Computed values

- 4H-SiC:Al ([Al] = 10^20.7 cm⁻³, growth temperature 1600 °C, anion share 1): r2SCAN log10 p (cm^-3) 20.70, acceptor ionization energy E_A 0.160 eV, chemical potential excess over saturation 0.534 eV
- CdAlBSe4 (I-4, tetragonal): r2SCAN+rVV10 ΔE_f -0.61 eV per atom
- TlCuS (P4/nmm): HSE06+D3 magnetic moment 0.00 Bohr magnetons per atom
- zirconium tin oxide (ZrSnO4) (P2/c, monoclinic): DFT (r2SCAN) volume per atom 12.2 A^3/atom